Within r2SCAN, intermetallic VRe8 [I4/mmm] (remark: doubtful: the cell is unstable against strain in DFT) is found to have an elastic constant C11 of 360.9 GPa, an elastic constant C12 of 419.0 GPa, an elastic constant C13 of 310.7 GPa, an elastic constant C33 of 474.9 GPa and an elastic constant C44 of 183.3 GPa.

Within PET-MAD-S 1.6 (machine-learned potential), intermetallic Ti4Nb5 [P-3m1] is found to have an elastic constant C11 of 129.7 GPa, an elastic constant C12 of 108.3 GPa, an elastic constant C13 of 105.4 GPa, an elastic constant C33 of 140.6 GPa and an elastic constant C44 of 1.06 GPa.

intermetallic GaPbBi2 [Fm-3m] was studied in SevenNet-l3i5 (machine-learned potential), where its elastic constant C11 equals 32.62 GPa, its elastic constant C12 equals 41.83 GPa and its elastic constant C44 equals -3.37 GPa.

intermetallic WCo2Al [Fm-3m] was studied in SevenNet-l3i5 (machine-learned potential), where its elastic constant C11 equals 244.5 GPa, its elastic constant C12 equals 275.5 GPa and its elastic constant C44 equals 98.67 GPa.

Within MACE-MPA-0 (machine-learned potential), intermetallic TaNiAgAl [F-43m] is found to have an elastic constant C11 of 157.8 GPa, an elastic constant C12 of 162.8 GPa and an elastic constant C44 of 59.36 GPa.

Cr4Mn2CAs [P-3m1] was studied in PET-OMat-S (machine-learned potential), where its elastic constant C11 equals 136.6 GPa, its elastic constant C12 equals 186.9 GPa, its elastic constant C13 equals 96.94 GPa, its elastic constant C33 equals 326.0 GPa and its elastic constant C44 equals 35.98 GPa.

Within r2SCAN, calcium chromium hydride (CaCrH6) [R-3] (remark: doubtful: the cell is unstable against strain in DFT) is found to have an elastic constant C11 of 86.71 GPa, an elastic constant C12 of 24.96 GPa, an elastic constant C13 of 24.73 GPa, an elastic constant C33 of 46.22 GPa and an elastic constant C44 of -23.56 GPa.

Within r2SCAN, MnFeHfGa2 [I-4m2] (remark: doubtful: the cell is unstable against strain in DFT) is found to have an elastic constant C11 of 84.87 GPa, an elastic constant C12 of 172.3 GPa, an elastic constant C13 of 69.89 GPa, an elastic constant C33 of 190.8 GPa and an elastic constant C44 of 72.23 GPa.

Within PET-OMat-S (machine-learned potential), tin zinc telluride (Sn4ZnTe5) [R-3m] is found to have an elastic constant C11 of 44.34 GPa, an elastic constant C12 of 42.77 GPa, an elastic constant C13 of 32.76 GPa, an elastic constant C33 of 59.64 GPa and an elastic constant C44 of 9.15 GPa.

Within PBEsol, La4Sc2O [I4/mmm] (remark: doubtful: the cell is unstable against strain in DFT) is found to have an elastic constant C11 of 77.98 GPa, an elastic constant C12 of 26.56 GPa, an elastic constant C13 of 16.88 GPa, an elastic constant C33 of 55.65 GPa and an elastic constant C44 of -43.44 GPa.

Within MACE-MPA-0 (machine-learned potential), vanadium tantalum manganese germanide (VTaMnGe) [F-43m] is found to have an elastic constant C11 of 152.1 GPa, an elastic constant C12 of 152.1 GPa and an elastic constant C44 of 20.62 GPa.

intermetallic MoCoCu2 [P4/mmm] was studied in EAM (force field), where its elastic constant C11 equals 111.0 GPa, its elastic constant C12 equals 208.3 GPa, its elastic constant C13 equals 109.3 GPa, its elastic constant C33 equals 180.0 GPa and its elastic constant C44 equals 64.56 GPa.